Task: estimate the r2SCAN+rVV10 result for C12H9Cl4N2O2 (#2).
Answer: 2p-projected electron count per C site in the occupied bands 2.4, mean energy of the filled carbon 2p states measured from the valence band edge -6.14 eV, 1s-projected electron count per H site in the occupied bands 0.6, mean energy of the filled hydrogen 1s states measured from the valence band edge -6.94 eV, 2p-projected electron count per O site in the occupied bands 4.6 and mean energy of the filled oxygen 2p states measured from the valence band edge -3.94 eV

Task: estimate the r2SCAN result for TaVWMo (#216).
Answer: 4d-projected electron count per Mo site in the occupied bands 5.3 and occupied Mo 4d band center relative to the Fermi level -2.30 eV

Q: What does r2SCAN give for Mg2PH (#166)?
A: The 3p-projected electron count per P site in the occupied bands is 5.1, the mean energy of the filled phosphorus 3p states measured from the valence band edge is -1.66 eV, the 1s-projected electron count per H site in the occupied bands is 1.7 and the mean energy of the filled hydrogen 1s states measured from the valence band edge is -3.26 eV.

Task: estimate the r2SCAN+rVV10 result for Mg4In3Bi2 (#2).
Answer: 5s-projected electron count per In site in the occupied bands 1.6, occupied In 5s band center relative to the Fermi level -5.07 eV, 5p-projected electron count per In site in the occupied bands 2.4, occupied In 5p band center relative to the Fermi level -3.14 eV, 6s-projected electron count per Bi site in the occupied bands 1.9 and occupied Bi 6s band center relative to the Fermi level -11.10 eV

Task: estimate the r2SCAN+U result for LiTl3Cr2Cl9 (#164).
Answer: 6s-projected electron count per Tl site in the occupied bands 2.0, mean energy of the filled thallium 6s states measured from the valence band edge -4.32 eV, 6p-projected electron count per Tl site in the occupied bands 0.7, 3d-projected electron count per Cr site in the occupied bands 4.5, mean energy of the filled chromium 3d states measured from the valence band edge -3.06 eV and 3p-projected electron count per Cl site in the occupied bands 5.5

Q: What does r2SCAN give for K3CmV2O8 (#11)?
A: The 3p-projected electron count per K site in the occupied bands is 6.0, the mean energy of the filled potassium 3p states measured from the valence band edge is -11.99 eV, the Cm 6d PDOS per atom integrated over occupied states is 1.1, the ε_6d − E_VBM (Cm, occupied states) is -3.06 eV, the Cm 5f PDOS per atom integrated over occupied states is 7.1 and the ε_5f − E_VBM (Cm, occupied states) is -0.62 eV.

Task: estimate the r2SCAN result for NaBiCdO4 (#74).
Answer: 2p-projected electron count per O site in the occupied bands 5.1 and mean energy of the filled oxygen 2p states measured from the valence band edge -2.06 eV

Task: estimate the r2SCAN+U result for InCr2VO6 (R3).
Answer: 5s-projected electron count per In site in the occupied bands 0.5, mean energy of the filled indium 5s states measured from the valence band edge -6.34 eV, 5p-projected electron count per In site in the occupied bands 0.7, mean energy of the filled indium 5p states measured from the valence band edge -5.10 eV, 3d-projected electron count per Cr site in the occupied bands 4.1 and mean energy of the filled chromium 3d states measured from the valence band edge -2.88 eV